FeSn(0001) [P6/mmm]/CdTe(111)B [F-43m] stack by r²SCAN+rVV10 (remark: this method failed a lab check: work of separation) -> work of separation 1.42 J/m²
Pd2Si(0001) [P-62m]/Sn(100) [I4_1/amd] stack by r²SCAN+rVV10 -> work of separation 2.06 J/m², shortest distance across 2.70 Å, contact potential 0.60 eV
MoSe2(0001) [P6_3/mmc]/Ge(100) [Fd-3m] stack by r²SCAN+rVV10 -> work of separation 0.47 J/m², shortest distance across 2.76 Å, interface dipole 0.07 eV
Pnma GeS(100) on P63/mmc GaSe(0001) by r²SCAN+rVV10 -> work of separation 0.28 J/m², shortest distance across 3.41 Å, interface dipole 0.09 eV